rev-vdW-DF2 run on uncoated wurtzite-phase ZnO (10-10), ordered monolayer of the carboxylic acid C3H6O2 (R-COOH → RCOO* + H*, R = ethyl, H* on a surface anion), 4.47 molecules/nm², 3 per cell (remark: this kind of calculation missed its lab check; such changes were mostly too negative) finished: coating-induced vacuum level shift without band bending = -0.54 eV
r2SCAN+rVV10 on rev-vdW-DF2 geometries run on bare Al(111) surface, ordered monolayer of the alkyne C8H6 (R-C≡CH → RCC* + ½ H2, R = phenyl), 4.84 molecules/nm², 2 per cell (remark: this kind of calculation missed its lab check; such changes were mostly too negative; a thicker slab binds a little more weakly) finished: ΔΦ = -1.17 eV
BEEF-vdW on rev-vdW-DF2 geometries run on bare Pt(111) surface, ordered monolayer of the phosphonic acid C10H6F17O3P (R-PO(OH)2 → RPO3H* + ½ H2, R = 1H,1H,2H,2H-perfluorodecyl), 3.75 molecules/nm², 1 per cell (remark: this kind of calculation missed its lab check; such changes were mostly too negative) finished: ΔΦ = 0.21 eV
rev-vdW-DF2 run on bare Ni(111) surface, ordered monolayer of the phosphonic acid C11H25O4P (R-PO(OH)2 → RPO3H* + ½ H2, R = 11-hydroxyundecyl), 3.21 molecules/nm², 1 per cell (remark: this kind of calculation missed its lab check; such changes were mostly too negative) finished: ΔΦ = -1.11 eV